Within WC, zinc blende SiGe (+1.5% strain applied along the [110] axis) is found to have a ΔE vs. the undeformed cell of 2.102 meV per atom and a uniaxial tensile stress (negative in compression) of 2.074 GPa. Within r²SCAN+SOC, monoclinic lutetium titanate (Lu₂Ti₂O₇) in C2/m (uniaxial [001] strain of +3%, laterally clamped) is found to have a ΔE vs. the undeformed cell of 7.776 meV per atom and a uniaxial tensile stress (negative in compression) of 5.822 GPa. Within rVV10, rhombohedral In₃GaSe₂S₂ in R3m (biaxial ε∥ = +2%, (0001) plane) is found to have a ΔE vs. the undeformed cell of 5.383 meV per atom and a ⟨σ∥⟩ (tension positive) of 1.515 GPa. O3-sodium cobalt oxide in R-3m ((0001) biaxial strain, ε∥ = +2%, ε⊥ = 0) was studied in AM05+U, where its ΔE vs. the undeformed cell equals 8.778 meV per atom and its ⟨σ∥⟩ (tension positive) equals 7.674 GPa. Within r2SCAN meta-GGA, chalcopyrite silver aluminum telluride (-1.6% strain applied along the [110] axis) is found to have a ΔE vs. the undeformed cell of 1.188 meV per atom and a uniaxial tensile stress (negative in compression) of -0.778 GPa. monoclinic Tl₂ZrCl₄IBr in Cm (biaxial ε∥ = +3%, (001) plane) was studied in PET-OMat-S (machine-learned potential), where its ΔE vs. the undeformed cell equals 1.852 meV per atom and its ⟨σ∥⟩ (tension positive) equals 0.271 GPa. Within HSE06 hybrid DFT, Cu3AsS4 in P-43m (+2% uniaxial strain along [110], other dimensions held) is found to have a ΔE vs. the undeformed cell of 2.802 meV per atom and a uniaxial tensile stress (negative in compression) of 2.401 GPa. NaLuS2 in R-3m (+1.5% biaxial strain in the (0001) plane) was studied in OFR2, where its ΔE vs. the undeformed cell equals 3.898 meV per atom and its ⟨σ∥⟩ (tension positive) equals 1.879 GPa. hexagonal Ag₅Sn in P-62m (biaxial ε∥ = -2%, (0001) plane) was studied in r2SCAN meta-GGA (remark: doubtful), where its ΔE vs. the undeformed cell equals 8.694 meV per atom. Within r2SCAN meta-GGA, Na2LiTaS4 in P-42m (+2% uniaxial strain along [100], other dimensions held) is found to have a ΔE vs. the undeformed cell of 1.105 meV per atom and a uniaxial tensile stress (negative in compression) of 0.480 GPa. tetragonal CdHg₂ZnTe₄ in P-4m2 (biaxial ε∥ = +2%, (110) plane) was studied in DFT-LDA, where its ΔE vs. the undeformed cell equals 3.419 meV per atom and its ⟨σ∥⟩ (tension positive) equals 0.850 GPa. Within SCAN+rVV10, orthorhombic SiSSe in Ima2 ((010) biaxial strain, ε∥ = +2%, ε⊥ = 0) (remark: doubtful: it relaxed to a cell whose proportions differ from the given one's by over 8%) is found to have a ΔE vs. the undeformed cell of 3.615 meV per atom and a ⟨σ∥⟩ (tension positive) of 1.193 GPa. Within r2SCAN meta-GGA, orthorhombic Cs₂TiSe₃ in Cmcm (biaxial ε∥ = +2%, (010) plane) is found to have a ΔE vs. the undeformed cell of 3.657 meV per atom and a ⟨σ∥⟩ (tension positive) of 0.799 GPa. Within SOGGA, CdSiN2 in I-42d (-2.4% biaxial strain in the (001) plane) is found to have a ΔE vs. the undeformed cell of 9.426 meV per atom and a ⟨σ∥⟩ (tension positive) of -5.471 GPa. Within GFN1-xTB (tight binding), BeSe in P4/nmm (+1% uniaxial strain along [100], other dimensions held) is found to have a ΔE vs. the undeformed cell of 0.629 meV per atom and a uniaxial tensile stress (negative in compression) of 1.054 GPa. tetragonal Ba₂Lu₂O₅ in P4/mmm (biaxial ε∥ = -1.5%, (001) plane) was studied in GGA-PBEsol, where its ΔE vs. the undeformed cell equals 5.655 meV per atom and its ⟨σ∥⟩ (tension positive) equals -3.602 GPa.